DFT results

ZnGa2SiAs4 [I-42m], In substituting for Ga, 1 in 10; hybrid DFT (HSE06) (remark: doubtful: it includes the strain energy of another functional's geometry); ΔE_sub: 0.35 eV
orthorhombic Cu2GeSe3 [Imm2], P substituting for Cu, 1 in 10; vdW-DF-C09 (remark: doubtful: it includes the strain energy of another functional's geometry); ΔE_sub: 1.92 eV